Simulation summary

| Compound | Space group | Case | Method | Remark | Result |
|---|---|---|---|---|---|
| InAl₃P₄ | P-43m | substitutional Ta on the Al site (Ta_Al), atomically ordered alloy | DD-RSH-CAM | - | zero phonon line (hole capture at charge 0) 1.38 eV; relaxation energy (hole capture at charge 0) 0.14 eV; emission peak if radiative (hole capture at charge 0) 1.24 eV; emission width at 300 K (hole capture at charge 0) 0.20 eV |
| Mg₃CdTe₄ | P-43m | substitutional P on the Mg site (P_Mg), atomically ordered alloy | r²SCAN+rVV10 with HSE06 band edges | - | zero phonon line (hole capture at charge 0) 1.55 eV; relaxation energy (hole capture at charge 0) 0.79 eV; mean phonon energy (hole capture at charge 0) 21 meV; lower bound on the Huang Rhys factor (hole capture at charge 0) 37.7; classical barrier to nonradiative capture (hole capture at charge 0) 0.18 eV; emission width at 300 K (hole capture at charge 0) 0.49 eV |
| Al₈SbAs₇ | F-43m | substitutional H on the As site (H_As), site 24g of an ordered alloy, 4 Al neighbours, ⟨d⟩ = 2.47 Å | r²SCAN with HSE06 band edges | - | zero phonon line (electron capture at charge +2) 0.85 eV; relaxation energy (electron capture at charge +2) 0.36 eV; mean phonon energy (electron capture at charge +2) 26 meV; lower bound on the Huang Rhys factor (electron capture at charge +2) 13.8; classical barrier to nonradiative capture (electron capture at charge +2) 0.17 eV; emission width at 300 K (electron capture at charge +2) 0.33 eV |
| Ga₃AlP₄ | P-43m | substitutional Li on the Al site (Li_Al), atomically ordered alloy | DD-RSH-CAM | not converged with the cell's size; a charge may not be stable | zero phonon line (electron capture at charge -1) 1.72 eV; relaxation energy (electron capture at charge -1) 0.37 eV; mean phonon energy (electron capture at charge -1) 33 meV; lower bound on the Huang Rhys factor (electron capture at charge -1) 11.3; classical barrier to nonradiative capture (electron capture at charge -1) 1.21 eV; emission peak if radiative (electron capture at charge -1) 1.35 eV |